- ordered Sn$_{0.4}$Ge$_{0.6}$ (space group #12), neutral vacant Ge site (VGe) (site 1 of 3), 30-site supercell, μ_Ge at the Ge-rich limit: HSE06 (remark: doubtful: it includes the strain energy of another functional's geometry) ΔE$_f$ 1.99 eV
- Cd$_6$S$_4$SeTe (space group #146), neutral vacant Cd site (VCd) (next to 4 S), pure-element reservoirs, 24-atom supercell: PET-OMat-S+D3(BJ) (machine-learned potential) ΔE$_f$ 3.81 eV
- FeLa$_2$LiO$_6$ (space group #148), neutral vacant Fe site (VFe), pure-element reservoirs, 40-atom supercell: HSE06 (remark: not the ground state; doubtful: it includes the strain energy of another functional's geometry) ΔE$_f$ 9.96 eV
- Al$_6$GaN$_3$P$_4$ (space group #160), neutral vacant N site (VN) (next to 3 Al and 1 Ga), pure-element reservoirs, 42-atom supercell: mBEEF (remark: doubtful: it includes the strain energy of another functional's geometry) ΔE$_f$ 3.31 eV